Relaxed structures from a DFT study of Si on Hf's site near the interface of monoclinic HfO2(001) on amorphous SiO2

They can include metastable forms and reference structures, such as a clean host or a free molecule. Learned potentials proposed many of the starting structures, and made any amorphous part.

A periodic cell (Hf99O356Si79, charge +1, net moment 1 μB), relaxed in HSE06:
534
Lattice="11.5873 11.5557 0 -11.3424 11.5557 0 0 0 26.6217" pbc="T T T"
O -0.963 1.835 0.115
O 0.545 4.084 0.059
O 2.888 8.654 0.087
O -3.519 8.803 0.087
O 7.941 8.841 0.114
O -8.007 11.329 0.09
O 3.459 11.329 0.113
O -0.838 13.38 0.118
O 0.648 15.635 0.066
O 3 20.202 0.094
O 1.213 6.742 0.233
O 1.305 18.291 0.224
O -5.192 15.708 0.322
O 6.293 15.715 0.327
O -1.832 5.306 0.505
O 0.597 9.306 0.525
O -8.547 13.859 0.509
O 2.909 13.857 0.529
O -1.718 16.848 0.532
O 0.708 20.859 0.512
Hf -5.763 11.391 0.638
O -3.878 11.807 0.618
O 7.58 11.816 0.63
O 5.473 7.023 0.737
Hf 5.693 11.405 0.672
O -6.012 7.014 0.767
Hf 3.564 6.786 0.911
Hf -1.465 9.013 0.972
Hf 3.666 18.34 0.95
Hf -1.346 20.568 0.972
Hf 0.791 2.234 1.223
Hf 0.91 13.787 1.235
Hf -3.694 4.489 1.265
Hf -3.592 16.046 1.26
Hf -2.217 12.347 1.414
Hf 9.249 12.347 1.412
Hf -6.629 14.745 1.381
Hf 4.852 14.756 1.402
Hf 0.129 5.59 1.589
Hf -9.062 10.1 1.552
Hf 2.401 10.096 1.564
Hf 0.242 17.143 1.59
Hf -4.648 7.999 1.673
Hf 6.817 8.002 1.682
O 3.609 4.919 1.763
O -10.149 11.872 1.782
O 1.314 11.869 1.799
O -3.037 14.242 1.827
O 8.435 14.24 1.834
O 3.733 16.463 1.771
O -5.621 9.737 1.881
O 5.838 9.735 1.895
O -0.836 7.355 2.018
O -0.724 18.908 2.014
O -1.34 10.694 2.411
O 10.121 10.691 2.408
O -5.882 13.009 2.362
O 5.585 13.009 2.379
O 0.897 3.777 2.545
O -3.724 6.173 2.473
O -3.608 17.727 2.475
O 3.268 8.346 2.571
O -8.189 8.356 2.573
O 1.02 15.335 2.555
O -0.644 1.746 2.742
O -2.854 8.675 2.718
O 8.608 8.671 2.73
O -7.624 10.957 2.796
O 3.837 10.958 2.812
O -0.526 13.302 2.753
O -5.047 15.578 2.84
O 6.424 15.577 2.841
O 1.781 17.826 2.837
O 1.637 6.259 2.876
O -1.161 5.112 3.222
O -7.819 14.407 3.212
O 3.655 14.413 3.237
O -1.034 16.671 3.235
O 1.242 9.736 3.295
O -3.207 12.115 3.288
O 8.26 12.112 3.294
O 1.358 21.291 3.269
O -5.578 7.588 3.496
O 5.871 7.579 3.491
Hf 2.614 4.616 3.699
Hf -1.981 6.971 3.711
Hf -6.636 9.351 3.748
Hf -11.14 11.552 3.65
Hf 0.324 11.555 3.669
Hf -4.206 13.845 3.689
Hf 7.258 13.843 3.695
Hf 2.731 16.178 3.701
Hf -1.86 18.524 3.715
Hf 4.819 9.345 3.752
Hf -7.376 12.61 4.019
Hf 4.076 12.615 4.038
Hf 1.755 7.932 4.149
Hf -2.811 10.303 4.106
Hf 8.651 10.301 4.104
Hf 1.881 19.491 4.134
Hf -0.618 3.354 4.153
Hf -5.161 5.696 4.18
Hf -0.5 14.911 4.165
Hf -5.037 17.247 4.179
O -9.414 12.338 4.41
O 2.041 12.352 4.431
O -2.619 3.037 4.526
O 4.307 5.392 4.498
O -4.822 10.043 4.463
O 6.637 10.031 4.473
O -2.503 14.589 4.53
O 4.432 16.954 4.486
O -0.253 7.56 4.593
O -0.129 19.117 4.576
O -5.491 12.876 5.047
O 5.968 12.872 5.049
O 1.289 3.646 5.098
O -3.258 5.934 5.131
O -0.935 10.555 5.069
O 10.529 10.556 5.054
O 1.409 15.199 5.112
O -3.143 17.495 5.13
O -7.833 8.255 5.164
O 3.626 8.26 5.169
O -0.321 1.466 5.339
O -2.531 8.391 5.369
O -7.096 10.724 5.356
O 4.36 10.722 5.371
O -0.211 13.032 5.358
O -4.753 15.342 5.403
O 6.716 15.336 5.396
O 2.175 17.637 5.426
O -2.405 19.942 5.387
O 2.063 6.083 5.472
O -3.203 11.312 5.934
O 8.262 11.3 5.936
O -7.76 13.617 5.878
O 3.701 13.605 5.913
O 1.474 20.535 5.927
O -0.978 4.398 5.961
O 1.352 8.973 5.962
O -0.866 15.948 5.965
O -5.52 6.589 6.06
O 5.941 6.599 6.059
Hf 1.592 1.726 6.264
Hf -0.637 8.642 6.347
Hf -5.199 10.969 6.304
Hf 6.267 10.971 6.3
Hf 1.696 13.31 6.293
Hf -0.5 20.178 6.346
Hf -2.998 4.063 6.351
Hf 3.93 6.353 6.39
Hf -2.879 15.611 6.361
Hf 4.038 17.92 6.38
Hf -8.364 9.658 6.75
Hf 3.096 9.675 6.75
Hf -1.479 12.006 6.738
Hf 10.012 11.971 6.712
Hf -6.042 14.305 6.714
Hf 5.422 14.32 6.719
Hf 0.748 5.065 6.792
Hf -3.78 7.355 6.795
Hf 0.875 16.631 6.793
Hf -3.655 18.904 6.8
O -4.776 9.124 7.094
O 6.683 9.122 7.116
O -9.323 11.451 7.062
O 2.109 11.453 7.064
O 9.097 13.802 7.149
O 4.461 16.092 7.144
O 4.33 4.526 7.158
O -2.412 13.815 7.183
O -0.133 6.875 7.265
O -0.051 18.42 7.252
O 1.619 3.343 7.698
O -0.608 10.304 7.675
O -5.16 12.612 7.695
O 6.316 12.617 7.67
O 1.746 14.927 7.724
O -0.486 21.827 7.657
O -2.896 5.66 7.796
O -7.475 7.963 7.773
O 3.961 7.967 7.769
O -2.814 17.209 7.791
O 0.088 1.255 7.938
O -6.697 10.532 7.944
O -2.116 8.208 8.01
O 4.768 10.529 7.952
O 0.196 12.869 7.969
O -4.377 15.184 8.021
O 7.132 15.187 7.995
O -2.018 19.747 8.049
O 2.443 5.893 8.144
O 2.551 17.479 8.052
O 8.939 11.649 8.527
O -2.552 11.668 8.537
O -7.119 13.971 8.504
O 4.381 13.996 8.542
O 2.124 20.855 8.523
O -0.328 4.709 8.632
O 2.012 9.329 8.588
O -0.232 16.273 8.618
O -4.797 7.05 8.69
O 6.624 7.038 8.7
Hf -5.81 8.82 8.941
Hf 5.657 8.81 8.934
Hf -10.375 11.103 8.894
Hf 1.058 11.162 8.889
Hf 8.011 13.434 8.899
Hf 3.303 4.156 8.992
Hf -3.504 13.442 8.969
Hf 3.418 15.771 8.976
Hf -1.236 6.534 9.062
Hf -1.139 18.075 9.084
Hf 0.119 2.848 9.296
Hf -6.663 12.16 9.319
Hf 4.804 12.178 9.288
Hf -4.373 5.217 9.447
Hf 2.428 7.56 9.408
Hf 9.378 9.838 9.36
Hf -2.1 9.855 9.354
Hf 0.224 14.477 9.394
Hf -4.281 16.743 9.447
Hf 2.6 19.11 9.468
O -4.088 9.583 9.697
O 7.375 9.569 9.72
O -8.655 11.814 9.71
O 2.807 11.844 9.673
O 5.208 16.454 9.843
O -1.834 2.45 9.871
O 4.978 4.995 9.869
O 0.512 7.148 9.95
O -1.762 13.998 9.91
O 0.631 18.648 9.939
O -0.196 10.14 10.24
O -0.089 21.683 10.213
O 1.941 3.166 10.275
O 6.687 12.413 10.268
O 2.096 14.745 10.312
O -7.044 7.746 10.394
O 4.303 7.707 10.408
O -4.845 12.435 10.358
O -2.441 16.97 10.415
O -2.487 5.407 10.461
O -6.341 10.234 10.518
O 5.129 10.21 10.528
O 7.465 14.859 10.532
O 0.464 0.985 10.558
O 0.562 12.569 10.565
O -4.089 14.887 10.577
O 2.95 17.149 10.648
O -1.802 7.971 10.664
O -1.66 19.491 10.743
O 2.582 5.379 10.951
O -7.133 13.334 11.013
O -2.491 10.983 11.112
O 8.978 10.965 11.143
O 4.425 13.196 11.072
O 2.229 20.352 11.139
O -0.106 3.778 11.222
O 2.089 8.84 11.167
O -0.155 15.455 11.248
O -4.762 6.116 11.482
Hf 2.423 12.803 11.532
O -4.68 17.71 11.536
Hf -2.225 3.606 11.583
Hf 4.711 5.997 11.624
Hf -4.401 10.473 11.599
Hf 7.078 10.492 11.596
Hf -9.015 12.765 11.575
Hf -2.228 15.179 11.611
Hf 4.818 17.471 11.621
Si 1.434 4.305 11.662
Hf 0.037 8.387 11.688
Hf 0.244 19.79 11.727
Hf 10.77 11.524 11.849
Hf 6.238 13.785 11.807
Hf -7.584 9.425 11.922
Hf -0.747 11.609 11.867
Hf 3.926 9.533 11.967
Hf -5.411 13.726 12.006
Hf 1.611 16.15 12.031
Hf -3.053 7.023 12.3
O -3.88 8.745 12.3
O -8.405 11.118 12.316
O 2.967 11.133 12.315
O 7.481 8.776 12.354
Hf -2.93 18.609 12.375
O 5.145 15.463 12.49
O -6.462 15.559 12.538
O 1.578 18.364 12.584
O 2.352 3.235 12.687
O -0.325 21.383 12.722
O 1.647 7.553 12.775
O -0.514 9.913 12.758
O 9.775 13.198 12.804
O -1.733 13.266 12.821
O 2.652 14.469 12.84
O -4.084 12.16 12.904
O 7.328 12.273 12.883
O 0.838 5.158 12.985
O -0.934 7.083 13.032
O -7.467 7.612 12.985
O 7.781 14.669 13.021
O -1.833 4.799 13.103
O 4.188 7.775 13.07
O -5.953 10.307 13.098
O 5.436 10.594 13.087
O -3.807 14.607 13.08
O -2.069 16.516 13.095
O -10.596 12.207 13.153
O 0.793 12.266 13.188
O -0.864 18.603 13.156
O 3.38 16.86 13.311
Si 3.584 3.938 13.524
O -6.493 12.895 13.515
O 3.376 5.574 13.606
O 4.916 13.249 13.579
Si 8.386 13.294 13.65
Si 4.086 14.779 13.552
Si 2.829 18.369 13.606
Si -0.559 5.6 13.671
Si -3.13 13.251 13.671
O 0.528 16.291 13.656
Si 2.862 7.117 13.758
Si -0.808 17.119 13.941
Si -6.242 11.46 14.228
Si 5.152 11.72 14.232
O 1.748 21.338 14.249
O -3.374 6.852 14.254
O 1.605 9.95 14.376
O -3.238 18.549 14.351
Si -10.563 11.267 14.466
Si 0.81 11.392 14.542
O 3.885 11.208 15.042
O -7.622 14.882 14.96
O -7.448 10.827 15.084
O 10.862 11.046 15.075
O -0.681 11.072 15.139
O 3.994 15.043 15.103
O 2.416 18.919 15.065
O 2.46 7.584 15.241
O -0.435 5.366 15.281
O -3.18 13.236 15.29
O 8.326 13.279 15.27
O -2.373 8.988 15.447
O -5.145 11.656 15.406
O 6.257 11.869 15.379
O -0.98 16.938 15.541
Si 1.728 20.317 15.525
O 8.974 9.178 15.557
Si -3.091 7.536 15.67
Si 1.68 8.958 15.663
O -9.693 11.929 15.673
O 1.62 12.118 15.767
Si -3.093 19.278 15.762
O 0.173 20.184 15.912
Si -1.104 9.775 16.032
Si -0.958 21.354 16.009
O 0.154 8.737 16.098
Si -4.501 12.88 16.217
Si 7.018 12.989 16.243
Si -8.48 11.025 16.284
Si 2.922 11.314 16.321
O -5.472 14.194 16.334
O 6.781 7.904 16.379
O 6.148 14.355 16.448
Si -6.866 15.021 16.385
O -4.455 7.723 16.494
Si 4.762 15.216 16.501
O 4.621 5.061 16.624
O -2.164 6.647 16.673
O -9.04 9.542 16.689
O 4.935 16.807 16.685
Si -0.861 5.726 16.83
O 2.518 9.797 16.773
O -2.301 18.501 16.972
Si -1.1 17.429 17.075
O -7.909 14.429 17.449
O 0.398 6.508 17.466
O -1.413 10.277 17.515
O 10.295 10.332 17.512
O -7.842 11.785 17.546
O 3.635 12.085 17.526
O 0.276 18.135 17.542
O 4.607 7.624 17.602
O -6.76 7.773 17.567
O 3.732 14.705 17.623
O 7.32 12.34 17.688
O -4.172 12.37 17.715
Si -5.224 8.291 17.775
Si 6.08 8.313 17.757
O -4.942 9.865 17.847
Si 4.353 17.797 17.839
Si 4.278 6.051 17.87
O 6.256 9.909 17.858
O -1.166 4.558 17.967
O 2.766 17.69 18.01
O -1.336 16.279 18.232
O 2.756 5.921 18.325
Si -8.26 13.138 18.339
Si 3.272 13.39 18.42
O 1.512 1.507 18.667
Si -4.392 11.103 18.729
Si 7.009 11.076 18.69
O 1.696 13.361 18.716
Si 1.349 17.944 18.724
Si 1.293 6.364 18.797
O 5.24 5.518 19.048
O 6.681 7.706 19.146
Si -1.401 10.627 19.078
Si 10.053 10.567 19.077
O -4.765 7.674 19.214
O 5.053 17.271 19.192
O 8.446 10.647 19.32
O -0.503 11.939 19.323
Si -0.69 4.344 19.543
O -2.967 10.827 19.468
O 10.808 11.921 19.508
O 1.332 7.755 19.591
O 0.843 16.708 19.639
O 1.44 19.259 19.637
O 0.647 5.231 19.739
O -7.354 13.256 19.655
Si -0.592 15.948 19.67
Si 0.4 1.408 19.842
O -5.545 11.327 19.837
Si 0.549 13.051 19.818
O 4.15 13.353 19.752
O -0.339 2.827 19.916
O -0.705 9.43 19.925
O 5.946 11.4 19.857
O -0.605 20.922 19.926
Si -5.353 6.411 20.028
Si 6.226 6.392 19.969
O -0.321 14.391 19.961
O -4.173 5.357 20.264
O -3.844 17.052 20.322
O 1.839 10.135 20.449
Si 0.738 8.939 20.485
O -9.651 10.111 20.46
Si 0.842 20.462 20.502
O -1.743 4.802 20.689
Si -6.512 12.319 20.659
Si 4.965 12.349 20.708
O -1.464 16.424 20.954
O -10.155 12.537 21.212
O 1.311 12.562 21.184
O 5.411 6.748 21.335
Si -3.148 4.963 21.443
O -6.022 6.789 21.46
O -7.655 11.543 21.545
O -5.467 13.246 21.462
Si -9.256 11.221 21.588
Si 2.204 11.247 21.578
O 3.807 11.555 21.551
O 6 13.22 21.571
Si -2.941 16.571 21.564
O -6.098 15.712 21.941
O 0.568 8.485 22.037
O 5.358 15.712 21.992
O 7.897 15.121 22.119
O -3.565 15.154 22.125
O 0.667 20.027 22.057
Si -5.061 14.531 22.332
Si 6.4 14.535 22.389
Si 5.039 5.67 22.481
O -3.147 6.163 22.567
Si 5.17 17.223 22.554
O -2.982 17.743 22.705
O -9.728 10.588 23.026
O 1.72 10.615 23.014
O 3.56 5.79 23.063
O 3.687 17.355 23.115
Si 0.76 9.333 23.4
Si 0.879 20.878 23.412
O -5.413 5.823 23.81
O -5.323 17.415 23.753
Si -4.014 6.591 23.893
O -0.677 9.806 23.945
O -5.268 13.997 23.86
O 6.211 14.046 23.932
Si -3.929 18.161 23.967
O -0.549 21.37 23.965
O -4.294 8.152 24.192
O 7.134 8.165 24.25
O -1.195 12.246 24.343
O 10.261 12.255 24.342
O -0.231 2.989 24.428
O 1.756 4.62 24.366
O -0.096 14.531 24.431
O 1.838 16.226 24.38
Si 3.256 5.155 24.53
O -3.169 10.402 24.493
O 8.293 10.407 24.499
O 1.343 8.413 24.598
O -7.804 12.991 24.582
O 3.672 12.989 24.606
Si 3.349 16.722 24.571
O 1.459 19.947 24.599
O -0.677 5.522 24.761
Si -1.644 10.755 24.801
Si 9.818 10.764 24.807
O -0.634 17.042 24.772
Si -6.508 13.973 24.876
Si 4.949 13.991 24.916
O -7.144 15.445 24.913
O 4.275 15.445 24.961
Si 0.37 4.348 25.068
Si 0.458 15.906 25.077
Si -0.367 1.615 25.214
O -3.247 6.017 25.198
Si -0.237 13.159 25.22
Si -4.168 9.377 25.262
Si 7.285 9.409 25.292
O -3.209 17.57 25.3
Si -1.745 6.212 25.75
O 3.468 6.213 25.675
O -5.499 10.161 25.696
O 5.956 10.196 25.715
O -10.204 12.643 25.683
O 1.265 12.63 25.692
O 3.572 17.777 25.713
Si -1.67 17.754 25.778
O -1.289 7.715 26.017
Si -8.566 12.657 25.974
Si 2.9 12.655 25.995
O -1.21 19.259 26.019
Si 1.387 8.22 26.195
Si 1.504 19.767 26.196
O -1.486 10.749 26.421
O 9.975 10.762 26.427
O -6.113 13.375 26.352
O 5.343 13.388 26.389
